Calculated properties

- 4H-silicon carbide, vacancy–sulfur defect pair (v_Si–S_C), 4H polytype, charge -1, spin 1/2, on the hexagonal site of C and the quasi-cubic site of Si, about C1 symmetry, nucleus: C with 3 Si at 1.84 to 1.85 Å, with the most spin: PBEsol on HSE06 geometries isotropic ¹³C hyperfine coupling constant 73.5 MHz, dipolar ¹³C hyperfine coupling constant T (A∥ = a_iso + 2T) 49.2 MHz, spin-up minus spin-down electron count in the atom's Voronoi cell 0.565 electrons